First-principles data

| crystal | symmetry | case | functional | remark | result |
|---|---|---|---|---|---|
| 5-cation-layer unsupported (011) slab of polar Pmn2_1 HfO₂ | - | Miller indices referred to a 3.4 × 5.1 × 3.8 Å cell, NH substituted for O, 2 per 43 Å² surface cell on each side | PBEsol on r²SCAN+rVV10 geometries | not checked against measurements; includes the effect of the field from its faces' net charge; it may have no barrier to the lower form; rough, as the bare film leaves this phase; only metastable | E_sub per O replaced by NH (referenced to the clean slab, NH₃ consumed, H₂O formed, negative if favored) 1.899 eV |
| aqueous-phase hydrolysis of the Si-O linkage by H₃O⁺ in the SiF₃-OSi(OH)₃ cluster representing SiO₂ | - | associative attack at 1 molar etchant, with 2 more water molecules included explicitly | ωB97M-V/SMD//B3LYP-D4 | this method missed its lab check; probably too high, as the hydronium must stay beside the bond | complexation free energy at 25 °C (reactant complex minus separated reactants) 26.0 kJ mol⁻¹; ΔG‡(TS1) vs. separated reactants (Si–O formation, 25 °C) 46.3 kJ mol⁻¹; free energy of intermediate 1 (adduct) at 25 °C with respect to the separated reactants 39.5 kJ mol⁻¹; Gibbs free energy of TS2 (Si–O bond formation) relative to the separated reactants at 25 °C 67.2 kJ mol⁻¹; second-intermediate free energy referenced to the free reactants (adduct, 25 °C) 58.6 kJ mol⁻¹; relative free energy ΔG of the adduct INT3 at 25 °C with the separated reactants as reference 54.9 kJ mol⁻¹ |
| amorphous multicomponent oxide with In, Ga and Zn cations in a mole ratio of 10:1:1 | - | In atom (bonded to 5 O and 1 H; to 5 O without the defect; 2.13 Å from the defect) at an O vacancy holding one H (charge -1; as H on metal; the missing O was bonded to 3 In and 1 Ga; nearest metals In at 1.8 Å, Ga at 1.9 Å, In at 2.4 Å, In at 2.8 Å and In at 3.4 Å) | LAK on r²SCAN geometries | such values missed their lab check, which had only other elements; a learned potential made the glass; it may ionize in a larger cell; metals trap two of the electrons, and in HSE06 such forms are almost never as stable as charge +1 | ¹¹⁵In NQCC (C_Q) -298 MHz |
| InAlP2 | P-4m2 | Mg on In's site | DD-RSH-CAM | this charge state isn't settled | r_min(Mg–P), charge state q = 0 2.48 Å; off-center distance of the Mg dopant, charge state 0 0.06 Å; r_min(Mg–P), charge state q = -1 2.50 Å; off-center distance of the Mg dopant, charge state -1 0.01 Å |
| gaseous Re(HCOO)Cl4 | - | - | ωB97X-D3(BJ) | - | electric dipole magnitude 1.98 D |
| (101)-oriented alpha-cristobalite SiO₂ with a silanol number of 4.9 OH/nm2 (all single silanols) | - | reaction Ge-O-H* + ZrCl4 → Ge-O-ZrCl3* + HCl (next cycle's ligand exchange; following O-H* + GeCl4 → O-GeCl3* + HCl and then O-GeCl3* + H2O → O-GeCl2(OH)* + HCl and then O-GeCl2(OH)* + H2O → O-GeCl(OH)2* + HCl and then O-GeCl(OH)2* + H2O → O-Ge(OH)3* + HCl; the grafted Ge is bonded to one O of the surface), 1.63 nm² supercell | r²SCAN+rVV10 | - | vacuum-referenced highest occupied level of the reacted slab once any volatile product has desorbed -7.83 eV; vacuum-aligned lowest empty level of the slab after reaction and purge of any gaseous product -2.97 eV; net change over the step in the simulation cell's out-of-plane dipole (positive outwards, initial surface to final surface, any gas-phase product removed) -0.36 e Å |
| pre-reactive complex of the abstraction WOF₄ + H → WOF₃ + HF in the gas phase | - | multiplicity: doublet | ωB97X-D3(BJ) | - | entropy difference ΔS vs. free reactants (298 K, 1 bar) -49.8 J/(mol K) |
| amorphous multicomponent oxide with In, Ga and Zn cations in a mole ratio of 1:3:6 | - | Zn atom (bonded to 4 O; 2.65 Å from the defect) at interstitial H (charge -1; as a hydroxyl; nearest metals Zn at 2.6 Å, Zn at 2.6 Å, Zn at 2.6 Å, Ga at 2.7 Å and Zn at 2.7 Å) | HSE06 on r²SCAN geometries | such values missed their lab check; a learned potential made the glass; metals trap two of the electrons, and in HSE06 such forms are almost never as stable as charge +1; includes a lasting rearrangement of the glass; the sign means little, as η is near 1 | ⁶⁷Zn C_Q 22.3 MHz |
| In1 P1 | - | W-for-In substitution, neutral charge state, 1 unpaired electron, defect concentration 1 × 10²⁰ cm⁻³ | HSE06 (partly with r²SCAN force constants) + T-matrix and Boltzmann transport | the same calculation in r2SCAN missed its lab check; leaves out scattering by the defect's spin or reorientation; from a small supercell, whose images affect the defect strongly | κL (300 K, defect mass perturbation only) 37.3 W m⁻¹ K⁻¹; κL (300 K, defect IFC perturbation only) 34.1 W m⁻¹ K⁻¹ |
| low-density amorphous InGaZnO₄ (5.24 g/cm³) | - | O atom (of a hydroxyl; neighbours Zn at 2.03 Å (which has 4 O), Zn at 2.08 Å (4 O), Zn at 2.10 Å (4 O); H at 0.966 Å; 0.97 Å from the defect) at interstitial H (charge +1; as a hydroxyl; nearest metals Zn at 2.7 Å, Zn at 2.7 Å, Zn at 2.7 Å, Zn at 3.5 Å and In at 3.8 Å), 1 eV smearing, energy calibration from the experimental ZnO peak position | LAK with a full core hole on r²SCAN geometries | not checked against measurements; a learned potential made the glass | cross section at the 1st of 3 maxima in the O K-edge NEXAFS spectrum 1.53 Mb; cross section at the 2nd of 3 maxima in the O K-edge NEXAFS 0.50 Mb; peak absorption cross section σ_peak at the oxygen K edge (3rd peak out of 3) 0.50 Mb |
| gaseous VBr3 | - | name: vanadium tribromide | binary-encounter-Bethe (BEB) theory on G0W0 levels//ωB97X-D3(BJ) | not checked against measurements | total cross section for ionization by electron impact at 70 eV 15.9 Å²; total cross section for ionization by electron impact at 100 eV 15.1 Å²; total cross section for ionization by electron impact at 200 eV 11.6 Å²; total cross section for ionization by electron impact at 500 eV 6.67 Å²; total cross section for ionization by electron impact at 1000 eV 4.01 Å² |
| Ge4Se3S | P-1 | Mo on Ge's site, an ordered alloy, on the 2i site with 1 S + 2 Se neighbours at a mean 2.53 Å | DD-RSH-CAM | - | 300 K emission peak width (FWHM) for capture of a VBM hole by the 0 charge state 0.28 eV |
| AlH₂F* → AlH₂* + F* on D0₂₃-ZrAl₃(110), Al-terminated | - | - | rev-vdW-DF2 | - | breaking Al-F bond distance at the TS 3.18 Å; rigid-slab imaginary frequency at the first-order saddle point, given as a positive number 73 1/cm; Bader charge on the adsorbate in the transition state (net) -1.47 e; ΔZPE‡ (forward) -0.02 eV |
| Rh(111) (clean surface) | - | ordered monolayer of the alkyne C20H38 (R-C≡CH → RCC* + ½ H2, R = octadecyl), coverage 4.02 molecules nm⁻², 1 per surface cell | rev-vdW-DF2 | - | number of gauche torsions along the tails, Ng 0 per cell; average number of bonds anchoring the adsorbate to the surface 5 per molecule; average C–Rh bond length (molecule–surface) 2.10 Å |
| Al3 Ni2 | P3̄m1 | freestanding nanowire (growth direction [0001], diameter 1.19 nm), 40 atoms/cell, cell formula Al₂₄Ni₁₆, 300 K, I ∥ wire axis | r²SCAN | not checked against measurements | Sharvin conductance at a Fermi-level offset of -0.2 eV 9.37 G₀; Sharvin conductance at a Fermi-level offset of -0.1 eV 8.72 G₀; Sharvin conductance at a Fermi-level offset of +0.1 eV 9.61 G₀; Sharvin conductance at a Fermi-level offset of +0.2 eV 9.32 G₀ |
| P_In near the interface of pseudomorphic In₀.₅Ga₀.₅As on InP(001) | - | 1.0 Å into the InP from interface 1, at a site bonded to 2 As + 2 P, Fermi level at the VBM of In0.5Ga0.5As, against black P and tetragonal In | HISS | one site in one model; a hybrid's energy for a metal is a doubtful reference; not checked against measurements | defect formation energy E_f for q = +2 1.81 eV; defect formation energy E_f for q = +1 2.37 eV; defect formation energy E_f for q = 0 3.13 eV; defect formation energy E_f for q = -1 4.50 eV |